First-principles data

reaction Ru(EtCp)* + H* → Ru* + EtCpH* on Ru(10-15), EtCpH: 1-ethylcyclopentadiene | rev-vdW-DF2 (remark: the saddle is only one stage's, and another may be higher; DFT didn't follow the whole path) | ruthenium-carbon distance in the activated complex (bond being broken) 3.12 Å | transition-state C–H distance for the bond being formed 1.57 Å | absolute value of the transition-state imaginary frequency, frozen slab 1137 cm^-1 | net QTAIM charge on the adsorbate in the transition state -0.29 e | zero-point energy correction to the forward activation energy -0.11 eV